formula & symmetry & case & method & remark & result \\
\hline
Zn2InSb2 & P-3m1 & - & PET-OMat-S (machine-learned potential) & - & bulk modulus B 40 GPa \\
Ru2CuZn & P4mm, #99 & - & r²SCAN+rVV10 & - & single-crystal elastic constant C13 176.0 GPa; single-crystal elastic constant C33 246.4 GPa; single-crystal elastic constant C44 144.7 GPa; νH 0.281; longitudinal wave velocity of the polycrystalline aggregate 5.830 km s⁻¹; aggregate shear-wave velocity VS 3.218 km s⁻¹ \\
SrCd2Br5Cl & Cm, #8 & - & PBEsol & - & ΘD (elastic) 110.8 K \\
Zr3N2 & R-3m, #166 & using the Ti3N2 cell parameters & PBEsol & without LO-TO splitting & ω_max(Γ) 727 1/cm \\